{"formula": "Nb₂Ta₄N₃", "sg": "Cm", "case": "-1% biaxial strain in the (001) plane", "xc": "PBEsol", "remark": "doubtful", "energy relative to the unstrained structure [meV/atom]": 3.708}
{"formula": "Pd₆SiGe₂", "sg": "P6̄", "xc": "LDA", "DOS near EF (about ±0.2 eV) [states/eV per atom]": 0.231}
{"formula": "Sr2HfSnO6", "sg": "P4/m", "xc": "PBE", "remark": "doubtful: it includes the strain energy of another functional's geometry", "formation energy per atom [eV/atom]": -2.80}
{"formula": "ZnSnPAs", "sg": "I212121", "case": "-0.75% uniaxial strain along [001]", "xc": "SevenNet-l3i5 (machine-learned potential)", "energy relative to the unstrained structure [meV/atom]": 0.214, "uniaxial tensile stress (negative in compression) [GPa]": -0.362}